## trigonal CsRb$_{3}$Au$_{6}$S$_{5}$ (space group P31m)
r2SCAN+rVV10 results
field gradient Vzz (Au): -51.5 ×10²¹ V/m²
field gradient's asymmetry (Au): 0.08
quadrupole coupling size (Au): 682 MHz
highest NQR line (Au): 341 MHz

## tetragonal CsOsRhP$_{2}$ (space group I$\bar{4}$m2)
r2SCAN results
quadrupole coupling size (Os): 364 MHz
highest NQR line (Os): 182 MHz

## film of InBi on β-Ga$_{2}$O$_{3}$(100)
r2SCAN with HSE06 band edges results
remark: this method failed its lab check
electron barrier: 0.37 eV

## rhombohedral K$_{3}$Tl$_{3}$HgBr$_{8}$ (space group R$\bar{3}$m)
r2SCAN+rVV10 results
field gradient Vzz (Hg): -0.33 ×10²¹ V/m²
field gradient's asymmetry (Hg): 0.00
quadrupole coupling size (Hg): 3.11 MHz
highest NQR line (Hg): 1.55 MHz

## monoclinic Sr$_{6}$Ag$_{2}$Au (space group P2$_{1}$/c), 197Au Mössbauer spectrum
r2SCAN results
quadrupole splitting (Au): 0.56 mm/s
field gradient Vzz (Au): 5.01 ×10²¹ V/m²
field gradient's asymmetry (Au): 0.62

## tetragonal Cs$_{3}$PtH$_{5}$ (space group P4/mbm), hole transport
HSE06 + spin-orbit coupling results
Seebeck coefficient at 600 K (doping 1e+21 per cm³): 55 μV/K

## orthorhombic Y$_{2}$IrP (space group Amm2), 193Ir Mössbauer spectrum
r2SCAN results
quadrupole splitting (Ir): 4.50 mm/s
field gradient Vzz (Ir): 29.1 ×10²¹ V/m²
field gradient's asymmetry (Ir): 0.14

## monoclinic Ca$_{2}$Ir$_{2}$Sn (space group C2/c), 193Ir Mössbauer spectrum
r2SCAN results
quadrupole splitting (Ir): -2.40 mm/s
field gradient Vzz (Ir): -14.5 ×10²¹ V/m²
field gradient's asymmetry (Ir): 0.69

## Rb2SbBrCl6 (space group P-1)
r2SCAN+rVV10 shifted to the HSE06 gap results
direct absorption at 589 nm: 28 per μm

## SrPdWO6 (space group P312)
r2SCAN results
rms displacement at 298 K (O, c): 0.101 Å
rms displacement at 298 K (O, perpendicular to c): 0.091 Å

## CrFeSi (space group Cmmm)
r2SCAN + spin-orbit coupling results
orbital moments (spins along c, Fe): 0.020 μB
orbital moments (spins along a, Fe): 0.012 μB

## tetragonal CaScPt (space group P4/nmm)
r2SCAN results
field gradient Vzz (Pt): -15.6 ×10²¹ V/m²
field gradient's asymmetry (Pt): 0.00

## orthorhombic La$_{2}$YbNiPt$_{2}$Pb$_{3}$ (space group Amm2)
r2SCAN results
field gradient Vzz (Pt): 33.3 ×10²¹ V/m²
field gradient's asymmetry (Pt): 0.09

## Mg2PdAgAu4 (space group P4/mmm), 197Au Mössbauer spectrum
r2SCAN results
quadrupole splitting (Au): 0.81 mm/s
field gradient Vzz (Au): 6.71 ×10²¹ V/m²
field gradient's asymmetry (Au): 0.94

## monoclinic La$_{2}$Ti$_{2}$O$_{5}$Se$_{2}$ (space group C2/m)
r2SCAN results
mean on site force constant (La): 186 N/m
mean on site force constant (Ti): 317 N/m
mean on site force constant (O): 164 N/m
mean on site force constant (Se): 113 N/m

## monoclinic Y$_{4}$GaSb (space group C2/c)
r2SCAN results
field gradient Vzz (Ga): 7.94 ×10²¹ V/m²
field gradient's asymmetry (Ga): 0.22
quadrupole coupling size (Ga): 32.8 MHz
highest NQR line (Ga): 16.5 MHz
field gradient Vzz (Sb): 9.21 ×10²¹ V/m²
field gradient's asymmetry (Sb): 0.56